Q: What does rev-vdW-DF2 give for hexagonal ZnHf2N (P6_3/mmc) (under an applied pressure of 3 GPa)?
A: The calculated band gap is 0.00 eV.

Q: What does DFT-HSE06 give for orthorhombic Al3GaIn2P6 (C222)?
A: The calculated band gap is 2.27 eV.

Q: What does HISS give for hexagonal Al2Ti (P6_222)?
A: The calculated band gap is 0.00 eV.

Q: What does TASK give for NbS2F2 (P-1)?
A: The calculated band gap is 2.01 eV.

Q: What does HSE06+D3(BJ) give for rhombohedral TiZr3S8 (R-3m)?
A: The calculated band gap is 1.28 eV.

Q: What does DFT-PBEsol give for tetragonal HgLiAgSiSe4 (I-4)?
A: The calculated band gap is 0.64 eV.

Task: estimate the HSE06+D3(BJ) result for trigonal WTaCSe2 (P3m1).
Answer: calculated band gap 0.00 eV

Q: What does DFT-HSE06 give for Pb2CdSnS4 (R3m)?
A: The calculated band gap is 0.75 eV.